Calculated properties

| crystal | space group | case | theory | remark | result |
|---|---|---|---|---|---|
| In8Bi7P | Imm2 | - | r2SCAN meta-GGA | - | heat of formation 0.0 eV per atom |
| In2SeS | - | sheet | DFT (PBEsol) | - | VBM depth below vacuum 6.2 eV |
| Ba2PdZn3Ga4 | P-4m2 | neutral Ga vacancy (site 1 of 3), 30-atom cell, from the pure elements | r2SCAN meta-GGA | - | ΔEf 0.8 eV |
| (11-20)-oriented CrAlF6 surface | R-3 | t_film = 12.4 Å | DFT (PBEsol) | - | VBM depth below vacuum 7.5 eV |
| Y2IrGa | P4/mmm | neutral Ir vacancy, 32-atom cell | HSE06 hybrid DFT | - | near-Fermi-level density of states (DOS, window half-width ≈ 0.4 eV) 0.399 states/eV per atom |
| (100)-oriented Ba3Al2Sn2 surface | Immm | t_film = 4.6 Å | HSE06 hybrid DFT | doubtful: it includes the strain energy of another functional's geometry | surface energy 0.7 J/m2 |
| RuCo2Ni2Al5 | P4mm | - | MACE-MPA-0 (machine-learned potential) | without LO-TO splitting | highest-frequency Γ mode without LO–TO splitting 363 cm⁻¹ |
| Hf2TiOs | P4/mmm | - | SevenNet-l3i5 (machine-learned potential) | - | cell volume per atom 18 Å³ per atom |
| PtAuAl4 | P4/mmm | Cd substituting for Al, 1 in 16 | WC | - | near-Fermi-level density of states (DOS, window half-width ≈ 0.4 eV) 0.360 states/eV per atom |
| CaTiNbIr2 | I-4m2 | neutral Ca-site vacancy, 25-atom supercell | v2-sregTM | - | near-Fermi-level density of states (DOS, window half-width ≈ 0.4 eV) 0.695 states/eV per atom |
| ordered Sc0.875Ga0.125N | C2/m | neutral Ga-on-Sc antisite defect (site 2 of 4), 32-atom simulation cell, with respect to the elemental phases | MACE-MPA-0 (machine-learned potential) | - | ΔEf 4.0 eV |
| In4Ga3Te6Se | P-1 | neutral interstitial Se, 28-atom supercell | r2SCAN meta-GGA | - | maximum atomic displacement in the host lattice 0.771 Å |